Computed values

Calculations on gaseous SiH(NSi2H6) (name: (disilylamido)hydridosilicon) with G0W0@ωB97X-D3(BJ)//ωB97X-D3(BJ) yield an IE of occupied level 7, numbered from the top with degenerate levels merged of 13.7 eV, an IE of occupied level 8, numbered from the top with degenerate levels merged of 14.1 eV, an IE of occupied level 9, numbered from the top with degenerate levels merged of 16.3 eV, an IE of occupied level 10, numbered from the top with degenerate levels merged of 18.1 eV and an IE of occupied level 11, numbered from the top with degenerate levels merged of 18.7 eV.
Calculations on the B_Ga–N_i center in GaN (charge -1, Cs symmetry, local vibrational mode: the 10th highest of 10, in a phonon gap) with r2SCAN meta-GGA yield a modal KE fraction (N neighbour, 1.65 Å from defect B) of 0.21, a modal KE fraction (N neighbor, 1.48 Å from defect N) of 0.19, a KE(defect N)/KE(mode) of 0.14, a mode KE fraction on one nearby Ga of 0.10 and a KE(defect B)/KE(mode) of 0.06.
Calculations on the second transition state in the aqueous cleavage of the Sc-O bond of Sc(OH)2(H2O)-OSc(OH)2(H2O) (a cluster model of Sc2O3) by HF with H3O⁺ (3 further explicit waters, etchant at 1 mol/L, its parts already together, a path on which the metal first binds the new group; at this point: Sc-O breaks) with B3LYP-D4/C-PCM yield a Sc–O distance to the leaving group of 2.918 Å and an unsigned wavenumber of the imaginary mode of 96 1/cm.
Calculations on the Mn_Hf defect in ZrHfO4 [Pc] (polar orthorhombic phase, Hf and Zr in alternate (001) planes, charge +1, spin 2, about C1 symmetry, nucleus: O with 1 Mn at 1.87 Å and 2 Zr at 2.07 to 2.22 Å, 1.87 Å from the atom with the most spin) with DD-PBE0 on HSE06 geometries (remark: a state with opposed spins is lower; the ground state is unsure) yield an isotropic hyperfine parameter a for ¹⁷O of -0.98 MHz, an anisotropic ¹⁷O hyperfine coupling constant b (A∥ = a + 2b) of 3.09 MHz, an eQV_zz/h at the ¹⁷O nucleus of -4.82 MHz and an integrated spin magnetization in the atom's Voronoi volume of 0.016 electrons.
Calculations on the reaction AlH3(N(CH3)3)* → AlH3* + N(CH3)3* on Rh(111) precovered with 1.3 hfac per nm² (1.57 nm² cell, hfac: hexafluoroacetylacetonate) with optB88-vdW//rev-vdW-DF2 (remark: the same calculation in rev-vdW-DF2 missed its lab check on clean surfaces' barriers; it may split as it lands; only an estimate, as no saddle converged) yield an energy barrier for the surface reaction from the adsorbed initial state of 2.78 eV.
Calculations on nickel-vacancy-assisted migration of nickel-site tantalum in Ni (path: the lowest for long-range travel) with RPBE (remark: this method missed its lab check) yield a lowest eigenvalue of the saddle-point elastic dipole tensor relative to the orientation-averaged ground state (positive for lattice expansion) of -2.0 eV, an intermediate principal component of the activation elastic dipole, saddle point minus orientation-averaged ground state (positive if it expands the crystal) of 1.1 eV and a largest eigenvalue of ΔPij = Pij(saddle) − ⟨Pij(ground state)⟩ averaged over orientations (positive for lattice expansion) of 8.1 eV.
With PBEsol on rescaled r2SCAN geometries, we obtain for the V-N pair (V on Cu's site and interstitial N) in Cu [Fm-3m] (108-site supercell, 1.76 Å apart, sharing 4 host neighbours, N beside 5 Cu) (remark: not checked against measurements) a binding energy of the complex (positive if association is favoured) of 1.580 eV.
With B2GP-PLYP-D3(BJ)//ωB97X-D3(BJ), we obtain for the gas-phase electron-impact dissociative ionization AsH2(NiPr2) + e⁻ → H⁺ + AsH(NiPr2) + 2e⁻ (remark: not checked against measurements) a thermochemical reaction threshold ΔE(0 K) of 16.23 eV.
Calculations on an ordered monolayer of the phosphonic acid C18H39O3P (R-PO(OH)2 → RPO3* + H2, R = octadecyl) on bare Pt(111) (3.75 molecules per nm², 1 per cell) with BEEF-vdW on rev-vdW-DF2 geometries (remark: not checked against measurements) yield an energy of reaction per attached molecule starting from the unfunctionalised substrate and the gas (negative if downhill) of -0.58 eV and a substrate work function before coating of 5.93 eV.
With r2SCAN meta-GGA, we obtain for the Pt_Si defect in hafnon (HfSiO4) (remark: this charge state isn't settled) a Bader charge of the Pt atom in charge state +2 of 1.90 e.
Calculations on the surface reaction (CH3)2NNH2_ads → CH3N(CH2)NH2_ads + H_ads on single-crystal Co(0001) with r2SCAN+rVV10//rev-vdW-DF2 (remark: the same calculation in rev-vdW-DF2 missed its lab check) yield an energy barrier for the surface reaction from the adsorbed initial state of 0.89 eV and a transition-state energy relative to the gas-phase reactant of -0.62 eV.
Calculations on the loss of O from cyclo[CH(O)CHCHCHCHCH](a) to yield C6H6(a) + O(a) on W(110) with RPBE//rev-vdW-DF2 yield an energy barrier for the surface reaction from the adsorbed initial state of 0.23 eV.
Calculations on Cr on La's site in hexagonal La2O3 [P-3m1] (charge -2, spin 5/2, about C1 symmetry, nucleus: Cr with 2 O at 2.03 Å, part of the defect and with the most spin) with r2SCAN on HSE06 geometries (remark: this charge is never the stable one; the ground state is unsure) yield an integrated spin magnetization in the atom's Voronoi volume of 4.380 electrons.
With r2SCAN molecular dynamics, we obtain for a recoiling B atom in BN (hexagonal BN structure, bonded to 3 N, 192-atom cell at 0 K, at r2SCAN+rVV10's lattice, kicked about 3° off [11-20], 33° from pointing at a bonded neighbour, on a line that passes 0.1 Å from the B atom 2.5 Å ahead, one trajectory after a recoil of 81 eV) a potential energy relative to the perfect crystal at 2.08 fs of 15.96 eV, a potential energy relative to the perfect crystal at 3.02 fs of 18.51 eV, a potential energy relative to the perfect crystal at 4.75 fs of 21.45 eV, a potential energy relative to the perfect crystal at 7.01 fs of 42.11 eV, a potential energy relative to the perfect crystal at 10.06 fs of 32.86 eV and a potential energy relative to the perfect crystal at 15.5 fs of 43.47 eV.
With transition-state theory with Eckart tunneling on PBE0-D3(BJ)//ωB97X-D3(BJ), we obtain for the gas-phase protolysis Hf(N(CH3)2)3Cp + N2H4 → Hf(N(CH3)2)2(NH2NH)Cp + HN(CH3)2 (remark: the same calculation in ωB97M-V missed its lab check on rates) a base-10 logarithm of the limiting high-pressure rate constant k∞ in cm³ molecule⁻¹ s⁻¹ at 100 °C of -19.0, a base-10 logarithm of the limiting high-pressure rate constant k∞ in cm³ molecule⁻¹ s⁻¹ at 200 °C of -18.4, a base-10 logarithm of the limiting high-pressure rate constant k∞ in cm³ molecule⁻¹ s⁻¹ at 300 °C of -18.0 and a base-10 logarithm of the limiting high-pressure rate constant k∞ in cm³ molecule⁻¹ s⁻¹ at 400 °C of -17.6.
Calculations on wurtzite GaN with Sc replacing Ga at the 180° domain wall on (11-20) (armchair inversion domain wall, charge state q = 0, areal defect density 1/(114 Å²), flat-wall motion) with PBEsol on r2SCAN+rVV10 geometries (remark: not checked against measurements) yield a barrier to the wall stepping through the defect in the more favourable direction of 1.986 eV, an Eb (wall step through the defect, harder direction) of 1.986 eV, a maximum cumulative energy rise as the domain wall passes the defect, easier direction of 2.307 eV, an overall energy barrier for the domain wall to pass the defect, harder direction of 2.315 eV and a domain-wall motion barrier without the defect, for the same wall area of 2.176 eV.
Calculations on the reaction CH3CH(CH3)OH* → CH3CH(CH2)OH* + H* on Ir(111) precovered with 1.9 hfac per nm² (1.61 nm² cell, hfac: hexafluoroacetylacetonate) with harmonic transition-state theory on r2SCAN+rVV10//rev-vdW-DF2 (remark: the same calculation in rev-vdW-DF2 missed its lab check on clean surfaces' barriers; any barrier to entering the layer is left out; may be too fast, as any rise to the separated fragments isn't counted) yield a log₁₀ of the reaction probability per gas-surface collision at 300 °C, without blocking by the layer of 0.0.
With harmonic transition-state theory on RPBE//rev-vdW-DF2, we obtain for the reaction Ti(N(CH3)2)4* + H* → Ti(N(CH3)2)3* + HN(CH3)2* on Si/Ti-terminated Ti5Si3(0001) (remark: the program warned about an electronic state; an H atom lies under the surface at this top, so a lower path may exist; a much lower path may exist; only an estimate, as no saddle converged) a lg(kf/s⁻¹) at 200 °C, site-normalised, unit coverages of -7.6, a lg(kf/s⁻¹) at 300 °C, site-normalised, unit coverages of -3.9, a lg(kf/s⁻¹) at 400 °C, site-normalised, unit coverages of -1.3 and a log10 of the reverse reaction rate per site in s⁻¹ at unit coverages and 300 °C of -2.8.
With PBE0-D3(BJ) on r2SCAN+rVV10 geometries, we obtain for the reaction Se-Se + HBr → Se-Br + H-Se of one molecule with one Se-Se bond in amorphous GeSe2 (mean over 3 typical bonds) (remark: barely checked against measurements; a learned potential made the glass; probably about 0.2 eV too low, to judge by coupled cluster on molecules; many such bonds gave no path; at some sites the attacked bond doesn't fully break; at some sites it includes a lasting rearrangement of the glass) an ETS (vs. free gas + empty glass) of 1.21 eV.
Calculations on the Na_Sr–H_i center in tetragonal TiSrO3 (charge state 0, C1 symmetry, close to Cs) with r2SCAN meta-GGA (remark: the perfect host has unstable modes in r2SCAN) yield a H-O bond distance at the defect site of 0.964 Å, a d(H···O) from the defect H to the closest acceptor it faces of 2.238 Å and a total spin magnetic moment of 0 μ_B.
With DD-r2SCAN, we obtain for the Sn_Y defect in cubic Y2O3 (Y site surrounded by 6 O atoms averaging 2.28 Å away, m_tot(q = 0) = 1 μB, m_tot(q = -1) = 0 μB) (remark: one charge is never the lowest (negative U); the host also self-traps holes; such values missed their lab check) an emission linewidth at 0 K for hole capture by the -1 charge state of 0.57 eV.
Calculations on a 5-atom Mn cluster on θ-TaN(0001), with a full layer of NH in the places of the next N (unreacted with the surface) with GGA-PBEsol (remark: the same calculation in r2SCAN+rVV10 missed its lab check; rests on an intact structure that is metastable against reacting with the surface; an idealized termination; the flat form isn't level) yield a relative energy of the upright or heaped isomer with respect to the flat-lying isomer of -1.77 eV.
With HSE06 on r2SCAN geometries, we obtain for an H atom (neighbours Ga at 1.54 Å (which has 3 O), Ga at 1.94 Å (5 O); nearest O at 2.34 and 2.57 Å) at an O vacancy holding one H (charge 0; as H on metal; the missing O was bonded to 1 In and 2 Ga; nearest metals Ga at 1.7 Å, Ga at 1.9 Å, Ga at 3.0 Å, Ga at 3.2 Å and In at 3.3 Å) in amorphous In-Ga oxide (In:Ga = 1:2) (remark: a learned potential made the glass; it may ionize in a larger cell; this form is never the stable one in HSE06) a Ns↑ − Ns↓ in the atom's PAW sphere of 0.001 electrons.
With r2SCAN meta-GGA, we obtain for a Ga atom (bonded to 4 O; 3.41 Å from the defect) at an O vacancy with one H 2.5 Å away (charge -1; as H on metal; the missing O was bonded to 2 In, 1 Ga and 1 Zn; the metals nearest to the vacant site are In at 1.8 Å, In at 1.9 Å, Ga at 2.3 Å, Zn at 2.5 Å and Zn at 3.7 Å) in amorphous In-Ga-Zn oxide (In:Ga:Zn = 1:3:2) (remark: such values missed their lab check; a learned potential made the glass; metals trap two of the electrons, and in HSE06 such forms are almost never as stable as charge +1) a ⁷¹Ga NMR quadrupolar coupling parameter C_Q of 13.8 MHz and an electric-field-gradient (EFG) asymmetry η of 0.78.